Simulation summary

At the DFT-LDA level, baddeleyite-type TiO2 (space group P21/c) (at 6 GPa) (remark: doubtful: it includes the strain energy of another functional's geometry) shows an enthalpy referenced to the fluorite-type polymorph of -211.6 meV atom⁻¹.
At the rSCAN level, CaF2 (space group Pnma) (at 2.5 GPa) (remark: doubtful: it includes the strain energy of another functional's geometry) shows an enthalpy referenced to the fluorite-type polymorph of 16.60 meV atom⁻¹.
At the WC level, anatase HfO2 (under 9 GPa) (remark: doubtful: it includes the strain energy of another functional's geometry) shows an enthalpy referenced to the fluorite-type polymorph of 164.2 meV atom⁻¹.